DFT results

aqueous complex formation ([Pb(H2O)6]^2+ + C3H3N2^- = [Pb(C3H4N2)(OH)(H2O)2]^+ + 3 H2O) (ligand, in any protonation state: pyrazole) was studied in DLPNO-CCSD(T)/CBS//B3LYP-D4 plus ωB97M-V/SMD solvation with no outer waters (remark: the same calculation in ωB97M-V/SMD missed its lab check; the method's mean absolute error on like measurements is 9.5 log units), where its log stability constant (log₁₀ K) at 25 °C equals 16.3.